Computed values

| compound | symmetry | case | method | result |
|---|---|---|---|---|
| Bi3Eu2 | Immm | - | GGA-PBEsol | softest optical mode frequency at q = 0 (negative if unstable) 32.64 cm-1 |
| InTa8 | I4/mmm | - | GGA-PBEsol | density of states N(E) averaged over approximately EF ± 0.2 eV 0.960 states/eV per atom; stiffness matrix element C11 205.3 GPa; stiffness matrix element C12 211.8 GPa; stiffness matrix element C13 153.7 GPa; stiffness matrix element C33 269.6 GPa; stiffness matrix element C44 92.88 GPa |
| NiPtSi | P3m1 | - | vdW-DF-C09 | density of states N(E) averaged over approximately EF ± 0.2 eV 0.436 states/eV per atom |
| Pd3Pt6ScY2 | C2/m | -1.5% biaxial strain parallel to (010) | SOGGA11 | mean atomic volume 17 Å³/atom |